First-principles data

Mg3Y3PdGa2 (space group P31m)
functional: r2SCAN
electronic DOS in a window of about ±0.4 eV centered on the Fermi energy: 0.670 states/eV per atom